Computed values

Sc4RuPd3 (P4/mmm)
functional: DFT (PBEsol)
density of states within about 0.4 eV of the Fermi energy: 0.548 states/eV per atom

VSnS2Se2 (P-3m1), In substituting for Sn, 1 in 4
functional: rVV10
density of states within about 0.4 eV of the Fermi energy: 0.531 states/eV per atom
spin polarization around the Fermi energy: 54.20 %
net spin magnetisation per cell: 3.703 μB
largest on-site spin moment: 1.156 μB

A15 Nb3Ge
functional: HSE06 hybrid DFT
density of states within about 0.4 eV of the Fermi energy: 0.907 states/eV per atom

GaAl2N2As (P1), Fe substituting for Ga (site 1 of 2), 1 in 8
functional: HSE06 hybrid DFT
density of states within about 0.4 eV of the Fermi energy: 0.043 states/eV per atom
spin polarization around the Fermi energy: 6.55 %
net spin magnetisation per cell: 3.586 μB
largest on-site spin moment: 3.434 μB

Sc2Mn3Al (R-3m)
functional: HSE06 hybrid DFT
density of states within about 0.4 eV of the Fermi energy: 0.532 states/eV per atom

MoNi4 (I4/m)
functional: OFR2
density of states within about 0.4 eV of the Fermi energy: 1.077 states/eV per atom

LaAlGe (P-6m2), C_i (q = 0), cell size N_atoms = 24
functional: r2SCAN meta-GGA
density of states within about 0.4 eV of the Fermi energy: 0.296 states/eV per atom

SrIn5 (F-43m), V_Sr (q = 0), cell size N_atoms = 24
functional: r2SCAN meta-GGA
remark: doubtful
density of states within about 0.4 eV of the Fermi energy: 0.468 states/eV per atom

SrAg4 (I4/mmm), V_Ag (q = 0) (5-fold site), cell size N_atoms = 25
functional: WC
density of states within about 0.4 eV of the Fermi energy: 0.348 states/eV per atom

rhombohedral perovskite LaCuO3
functional: vdW-DF-cx
density of states within about 0.4 eV of the Fermi energy: 0.264 states/eV per atom

Ni3Fe (P4/mmm), Li_Ni (next to 12 Ni), 1 of 24 replaced
functional: DFT (PBEsol)
density of states within about 0.4 eV of the Fermi energy: 1.167 states/eV per atom
spin polarization around the Fermi energy: -43.48 %
net spin magnetisation per cell: 33.94 μB
largest on-site spin moment: 2.611 μB

V2MoSi2 (P4/mbm)
functional: DFT (PBEsol)
density of states within about 0.4 eV of the Fermi energy: 0.825 states/eV per atom